crystal & theory & net magnetic moment μ [μB per atom] \\
\hline
melilite-type Ba$_{2}$CuGe$_{2}$O$_{7}$ & r²SCAN & 0.00 \\